DFT results

According to PBEsol, double perovskite Ba2YNbO6(110) (11.9 Å thick) has an ionization potential (IP) of 5.28 eV.
At the HSE06 level, trigonal ordered Cd0.5Hg0.5S0.25Se0.75(11-20) in #156 (4.3 Å thick) shows an ionization potential (IP) of 6.29 eV.
At the HSE06 level, the (010) surface of KSnH in P21/m (11.4 Å film) shows an ionization potential (IP) of 3.08 eV.
At the HSE06 level, the (110) surface of HfWO4 in I41md (9.6 Å film) shows an ionization potential (IP) of 4.69 eV.
At the r2SCAN+D3(BJ) level, tetragonal Cs2CdGeTe4(100) in #121 (9.0 Å thick) shows an ionization potential (IP) of 5.32 eV.
According to HSE12, the (110) surface of In6HgTe4 in P-1 (4.0 Å film) (remark: doubtful: this k-mesh is coarse for a metal) has an ionization potential (IP) of 4.99 eV.
At the PBEsol level, tetragonal NaMg2AlSe4(100) in #121 (6.3 Å thick) shows an ionization potential (IP) of 5.45 eV.
At the HSE06 level, a (11-20) film of RbScS2 (about 10 Å thick, with Na for the outermost Rb) shows an ionization potential (IP) of 5.40 eV.
At the rVV10 level, a neutral gallium-on-indium antisite (Ga_In) in a sheet of ordered In0.25Ga0.75Se0.75S0.25 (calculated in a cell of 32 atoms) shows an ionization potential (IP) of 5.93 eV.
According to HSE03, tetragonal Li2BaAs2(100) in #139 (11.2 Å thick) has an ionization potential (IP) of 2.73 eV.
According to HSE12s, monoclinic Zr2CoS4(010) in #8 (5.4 Å thick) (remark: doubtful: this k-mesh is coarse for a metal) has an ionization potential (IP) of 4.29 eV.
At the r2SCAN+D3(BJ)-ATM level, wolframite-type GaNbO4(001) (4.9 Å thick) shows an ionization potential (IP) of 7.33 eV.
According to TASK, tetragonal Li2O(001) in #136 (12.2 Å thick) has an ionization potential (IP) of 4.86 eV.
According to HSE06, the (110) surface of CuSbTe in Pnma (8.2 Å film) has an ionization potential (IP) of 5.21 eV.
At the HSE12s level, zinc incorporated on the gallium sublattice (Zn_Ga) (next to 1 Ga, 1 S and 2 Te) in a sheet of ordered GaTe0.5S0.5 (site fraction 1/16) (remark: doubtful) shows an ionization potential (IP) of 5.93 eV.
According to PBEsol, triclinic CaCO3(001) in #2 (12.5 Å thick) has an ionization potential (IP) of 6.02 eV.
According to vdW-DF3-opt1, the (11-20) surface of BaBePH in P3m1 (6.0 Å film) has an ionization potential (IP) of 3.83 eV.
At the SG4 level, orthorhombic ordered Cs0.5K0.5C(010) in #62 (14.6 Å thick) shows an ionization potential (IP) of 3.19 eV.
At the r2SCAN level, orthorhombic Hg3STe2(100) in #36 (6.7 Å thick) shows an ionization potential (IP) of 5.58 eV.
At the HSE06 level, the (010) surface of InAl4As3Sb2 in Imm2 (6.3 Å film) shows an ionization potential (IP) of 5.28 eV.
At the r2SCAN+rVV10 level, a nanosheet of orthorhombic VOCl in #59 (number of layers: 2) shows an ionization potential (IP) of 5.75 eV.
According to HSE03, a (11-20)-oriented slab of NiF3 (~10 Å thick, outermost F replaced by Cl) (remark: doubtful: this k-mesh is coarse for a metal) has an ionization potential (IP) of 7.60 eV.
At the r2SCAN+D3(BJ)-ATM level, rhombohedral KClF2(11-20) in #166 (8.6 Å thick) shows an ionization potential (IP) of 6.83 eV.
According to PBEsol, the (110) surface of KNa2P in Fm-3m (5.1 Å film) has an ionization potential (IP) of 2.30 eV.
According to HSE06, orthorhombic Rb2AgVSe4(100) in #70 (4.4 Å thick) has an ionization potential (IP) of 4.88 eV.
At the HSE06 level, tetragonal ordered Zr0.5Ti0.5O2(100) in #113 (4.7 Å thick) shows an ionization potential (IP) of 8.85 eV.
At the r2SCAN+D3(BJ)-ATM level, the (11-20) surface of Ca2LaBiO6 in R-3 (6.0 Å film) shows an ionization potential (IP) of 5.82 eV.
According to r2SCAN, Sc substituting for La in a sheet of LaTlI (1 in 8) has an ionization potential (IP) of 4.12 eV.
At the PBEsol+D3 level, the (11-20) surface of SrInAlGe2 in P3m1 (8.7 Å film) shows an ionization potential (IP) of 3.64 eV.
According to r2SCAN+D3(BJ), a nanosheet of rhombohedral SiBiTe3 in #148 (number of layers: 2) has an ionization potential (IP) of 5.26 eV.
At the r2SCAN level, a (11-20) film of RbBS2 (about 8 Å thick) shows an ionization potential (IP) of 4.22 eV.
At the HSE06 level, tetragonal MgAg2SiS4(100) in #121 (13.7 Å thick) shows an ionization potential (IP) of 6.91 eV.